DFT results

Calculations on the Zr4NiS8 (100) surface in C2/m (8.4 Å thick) with hybrid DFT (HSE06) yield a work function Φ of 3.96 eV.
Calculations on the Ta2WGe3Si3 (001) surface in C2 (19.8 Å thick) with DFT (PBEsol) yield a work function Φ of 4.24 eV.
Calculations on a film, in (110) orientation, of Co2PtNi2 (thickness ≈ 7 Å, indices referred to the ordered cell, Mn substituted for the outermost Pt) with hybrid DFT (HSE06) (remark: doubtful: the cells may be in different spin or electronic states, so their differences needn't come from the stated change) yield a work function Φ of 4.00 eV.
Calculations on the ScPd (010) surface in Cmcm (9.8 Å thick) with MS-PBEl yield a work function Φ of 3.32 eV.
With SG4, we obtain for the (10-10) surface of ZrCu2Ga in P63/mmc (3.6 Å film) a work function Φ of 3.64 eV.
With HSE06+D3(BJ), we obtain for a sheet of NbNi2Te2Se in P21/m (1 layer) (remark: doubtful) a work function Φ of 4.98 eV.
Calculations on the Mn4FeNi5 (100) surface in C2/m (11.5 Å thick) with DFT (PBEsol) yield a work function Φ of 4.14 eV.
With hybrid DFT (HSE06), we obtain for the Sr3PdP4 (100) surface in Immm (11.5 Å thick) a work function Φ of 3.50 eV.